Calculated properties

DFT (r2SCAN) gives an O atom (bonded to 2 In and 1 Ga; 3.91 Å from the defect) at an O vacancy (charge +2; the missing O was bonded to 2 In, 1 Ga and 1 Zn; nearest metals In at 2.4 Å, In at 2.5 Å, Zn at 2.5 Å, Ga at 2.9 Å and Ga at 3.4 Å) in a-InGaZnO4 (cooling rate 3 K/ps) (remark: such values missed their lab check; a learned potential made the glass) a ¹⁷O C_Q of 5.62 MHz and an electric field gradient asymmetry parameter of 0.20.
LAK on r2SCAN geometries gives an O atom (bonded to 2 In and 2 Zn; 3.13 Å from the defect) at an O vacancy holding one H (charge +1; as H on metal; the missing O was bonded to 2 In and 1 Ga; nearest metals Ga at 1.7 Å, In at 2.2 Å, In at 2.3 Å, Zn at 2.7 Å and Zn at 3.5 Å) in non-crystalline In–Ga–Zn oxide with [In]:[Ga]:[Zn] = 4:2:3 (remark: such values missed their lab check; a learned potential made the glass) a ¹⁷O C_Q of -1.93 MHz.
HSE06 on r2SCAN geometries gives an O atom (bonded to 1 In, 1 Ga and 2 Zn; 3.91 Å from the defect) at an O vacancy holding one H (charge +1; as H on metal; the missing O was bonded to 1 In, 1 Ga and 1 Zn; nearest metals Ga at 1.8 Å, In at 2.1 Å, Zn at 2.5 Å, Ga at 2.8 Å and Zn at 3.4 Å) in amorphous In-Ga-Zn oxide (In:Ga:Zn = 1:2:1) (remark: such values missed their lab check; a learned potential made the glass) a ¹⁷O C_Q of 1.47 MHz.
LAK on r2SCAN geometries predicts that an O atom (bonded to 2 Ga and 1 Zn; 3.30 Å from the defect) at an O vacancy (charge +2; the missing O was bonded to 1 Ga and 3 Zn; nearest metals Zn at 2.1 Å, Ga at 2.3 Å, Zn at 2.5 Å, Zn at 2.6 Å and Zn at 3.1 Å) in amorphous In-Ga-Zn oxide (In:Ga:Zn = 1:3:6) (remark: such values missed their lab check; a learned potential made the glass; includes a lasting rearrangement of the glass) has a ¹⁷O C_Q of 4.00 MHz.
HSE06 on r2SCAN geometries gives an O atom (bonded to 3 In at 2.05 to 2.11 Å) in amorphous In-Ga-Zn oxide (In:Ga:Zn = 4:1:1) (defect-free, quenched sample 3) (remark: such values missed their lab check; a learned potential made the glass) a ¹⁷O C_Q of 5.03 MHz.
LAK on r2SCAN geometries gives an O atom (bonded to 3 Ga; 3.77 Å from the defect) at interstitial H (charge -1; as a hydroxyl; nearest metals Ga at 2.3 Å, Zn at 2.5 Å, Ga at 2.8 Å, Zn at 2.8 Å and Ga at 2.9 Å) in non-crystalline In–Ga–Zn oxide with [In]:[Ga]:[Zn] = 1:3:2 (remark: such values missed their lab check; a learned potential made the glass; metals trap two of the electrons, and in HSE06 such forms are almost never as stable as charge +1) a ¹⁷O C_Q of 4.89 MHz.
HSE06 on r2SCAN geometries predicts that an O atom (bonded to 3 Ga at 1.87 to 2.08 Å) in Ga2O3 (amorphous) (sample 4, generated by quenching, no defect introduced) (remark: such values missed their lab check; a learned potential made the glass; the sign means little, as η is near 1) has a ¹⁷O C_Q of -4.46 MHz.
HSE06 on r2SCAN geometries predicts that an O atom (bonded to 1 In and 3 Zn at 1.96 to 2.24 Å) in amorphous In-Ga-Zn oxide (In:Ga:Zn = 5:1:3) (defect-free, quenched sample 3) (remark: such values missed their lab check; a learned potential made the glass) has a ¹⁷O C_Q of 3.38 MHz.
DFT (r2SCAN) gives an O atom (bonded to 1 In, 1 Ga and 1 Zn at 1.79 to 2.09 Å) in amorphous In-Ga-Zn oxide (In:Ga:Zn = 1:1:4) (defect-free, quenched sample 4) (remark: such values missed their lab check; a learned potential made the glass) a ¹⁷O C_Q of 4.28 MHz and an electric field gradient asymmetry parameter of 0.84.
LAK on r2SCAN geometries gives an O atom (bonded to 1 In and 3 Zn; 2.39 Å from the defect) at an O vacancy (charge +2; the missing O was bonded to 4 Zn; nearest metals Zn at 1.9 Å, Zn at 2.3 Å, Zn at 2.3 Å, Zn at 2.6 Å and Zn at 3.1 Å) in amorphous In-Zn-O with In:Zn = 1:5 (remark: such values missed their lab check; a learned potential made the glass) a ¹⁷O C_Q of 1.38 MHz.
HSE06 on r2SCAN geometries predicts that an O atom (bonded to 1 In and 2 Ga; 3.10 Å from the defect) at interstitial H (charge -1; as H on metal; nearest metals In at 1.9 Å, In at 2.0 Å, Zn at 2.5 Å, Ga at 2.7 Å and Zn at 3.1 Å) in amorphous In-Ga-Zn oxide (In:Ga:Zn = 2:2:1) (remark: such values missed their lab check; a learned potential made the glass; usually not the lowest form at this charge; includes a lasting rearrangement of the glass; the sign means little, as η is near 1) has a ¹⁷O C_Q of -4.30 MHz.
r2SCAN with semicore states predicts that an O atom (bonded to 2 In and 1 Ga at 1.80 to 2.19 Å) in non-crystalline In–Ga–Zn oxide with [In]:[Ga]:[Zn] = 2:1:1 (sample 7, generated by quenching, no defect introduced) (remark: such values missed their lab check; a learned potential made the glass) has a ¹⁷O C_Q of 5.61 MHz.
HSE06 on r2SCAN geometries gives an O atom (bonded to 2 In and 1 Zn at 1.99 to 2.18 Å) in amorphous In-Zn-O with In:Zn = 2:1 (sample 1, generated by quenching, no defect introduced) (remark: such values missed their lab check; a learned potential made the glass) a ¹⁷O C_Q of -3.68 MHz.
r2SCAN with semicore states predicts that an O atom (bonded to 1 In and 2 Ga at 1.83 to 2.26 Å) in non-crystalline In–Ga–Zn oxide with [In]:[Ga]:[Zn] = 1:1:2 (sample 2, generated by quenching, no defect introduced) (remark: such values missed their lab check; a learned potential made the glass) has a ¹⁷O C_Q of 5.57 MHz.
DFT (r2SCAN) gives an O atom (bonded to 4 In; 2.99 Å from the defect) at an O vacancy holding two H (charge +2; as one H on metal and a hydroxyl; the missing O was bonded to 2 In and 2 Ga; nearest metals Ga at 2.0 Å, In at 2.2 Å, Ga at 2.2 Å, In at 2.7 Å and Ga at 3.4 Å) in amorphous In-Ga-O with In:Ga = 3:1 (remark: such values missed their lab check; a learned potential made the glass; the sign means little, as η is near 1) a ¹⁷O C_Q of 1.42 MHz and an electric field gradient asymmetry parameter of 0.92.
LAK on r2SCAN geometries gives an O atom (bonded to 1 Ga and 2 Zn at 1.85 to 1.98 Å) in amorphous Ga-Zn oxide (Ga:Zn = 1:2) (defect-free, quenched sample 2) (remark: such values missed their lab check; a learned potential made the glass) a ¹⁷O C_Q of 4.48 MHz.